r2SCAN with half a core hole gives an O atom (neighbours Zn at 1.86 Å (which has 4 O), Zn at 1.88 Å (4 O), Zn at 1.91 Å (4 O)) in a-GaZnO (Ga:Zn = 1:2) (defect-free, quenched sample 6, 1 eV broadening, energy scale calibrated to ZnO's measured peak) (remark: not checked against measurements; a learned potential made the glass) an O K-edge absorption cross section at the 1st of 2 peaks of 1.12 Mb and an O K-edge XANES peak height (absolute cross section, 2nd of 2 peaks) of 0.97 Mb.
r2SCAN with half a core hole predicts that an O atom (neighbours Ga at 1.90 Å (which has 5 O), Ga at 1.91 Å (4 O), In at 2.25 Å (6 O), In at 2.43 Å (6 O); 3.97 Å from the defect) at an O vacancy (charge +2; the missing O was bonded to 1 In and 2 Ga; nearest metals Ga at 2.1 Å, In at 2.4 Å, Ga at 2.6 Å, In at 3.3 Å and In at 3.3 Å) in amorphous In-Ga oxide (In:Ga = 2:1) (1 eV broadening, energy scale calibrated to ZnO's measured peak) (remark: not checked against measurements; a learned potential made the glass) has an O K-edge absorption cross section at the 1st of 2 peaks of 1.08 Mb and an O K-edge XANES peak height (absolute cross section, 2nd of 2 peaks) of 1.08 Mb.
r2SCAN with half a core hole gives the mean spectrum of 56 random O atoms in a-InZnO (In:Zn = 1:3) (defect-free, 1 eV broadening, energy scale calibrated to ZnO's measured peak) (remark: not checked against measurements; a learned potential made the glass) an O K-edge peak absorption cross section (single peak) of 0.96 Mb.
r2SCAN with half a core hole predicts that an O atom (neighbours Ga at 1.84 Å (which has 4 O), Ga at 1.88 Å (5 O), Ga at 1.94 Å (4 O)) in a-GaZnO (Ga:Zn = 5:1) (defect-free, quenched sample 1, 1 eV broadening, energy scale calibrated to ZnO's measured peak) (remark: not checked against measurements; a learned potential made the glass) has an O K-edge absorption cross section at the 1st of 3 peaks of 0.99 Mb, an O K-edge XANES peak height (absolute cross section, 2nd of 3 peaks) of 1.03 Mb and an O K-edge NEXAFS cross section at the 3rd of 3 maxima of 1.14 Mb.
LAK with a full core hole on r2SCAN geometries predicts that an O atom (neighbours Ga at 1.82 Å (which has 4 O), Ga at 1.91 Å (4 O), Ga at 1.92 Å (4 O); 1.84 Å from the defect) at an O vacancy (charge +2; the missing O was bonded to 1 In and 2 Ga; nearest metals Ga at 1.9 Å, Ga at 2.2 Å, In at 2.7 Å, Ga at 3.2 Å and Zn at 3.5 Å) in low-density amorphous structure of InGaZnO₄ at 5.24 grams per cubic centimetre (1 eV broadening, energy scale calibrated to ZnO's measured peak) (remark: not checked against measurements; a learned potential made the glass) has an O K-edge absorption cross section at the 1st of 4 peaks of 0.86 Mb, an O K-edge XANES peak height (absolute cross section, 2nd of 4 peaks) of 0.77 Mb, an O K-edge NEXAFS cross section at the 3rd of 4 maxima of 0.84 Mb and a cross section at the 4th of 4 maxima in the O K-edge XANES of 0.62 Mb.
r2SCAN with half a core hole gives an O atom (of a hydroxyl; neighbours In at 2.12 Å (which has 6 O), In at 2.14 Å (6 O); H at 0.978 Å; 0.98 Å from the defect) at interstitial H (charge +1; as a hydroxyl; nearest metals Zn at 2.3 Å, In at 2.5 Å, In at 2.6 Å, In at 2.8 Å and In at 2.9 Å) in a-InZnO (In:Zn = 1:2) (1 eV broadening, energy scale calibrated to ZnO's measured peak) (remark: not checked against measurements; a learned potential made the glass) an O K-edge absorption cross section at the 1st of 2 peaks of 0.62 Mb and an O K-edge XANES peak height (absolute cross section, 2nd of 2 peaks) of 1.44 Mb.
r2SCAN with half a core hole predicts that an O atom (neighbours Zn at 2.01 Å (which has 5 O), In at 2.10 Å (6 O), In at 2.18 Å (6 O), In at 2.23 Å (6 O)) in a-InZnO (In:Zn = 2:1) (defect-free, quenched sample 4, 1 eV broadening, energy scale calibrated to ZnO's measured peak) (remark: not checked against measurements; a learned potential made the glass) has an O K-edge absorption cross section at the 1st of 2 peaks of 0.78 Mb and an O K-edge XANES peak height (absolute cross section, 2nd of 2 peaks) of 1.15 Mb.
r2SCAN with half a core hole gives an O atom (of a hydroxyl; neighbours Zn at 2.03 Å (which has 5 O), In at 2.27 Å (6 O), In at 2.36 Å (5 O); H at 0.984 Å; 0.98 Å from the defect) at interstitial H (charge +1; as a hydroxyl; nearest metals Zn at 2.5 Å, Zn at 2.6 Å, Zn at 2.6 Å, In at 2.6 Å and In at 2.8 Å) in a-InZnO (In:Zn = 1:1) (1 eV broadening, energy scale calibrated to ZnO's measured peak) (remark: not checked against measurements; a learned potential made the glass) an O K-edge absorption cross section at the 1st of 2 peaks of 0.75 Mb and an O K-edge XANES peak height (absolute cross section, 2nd of 2 peaks) of 1.49 Mb.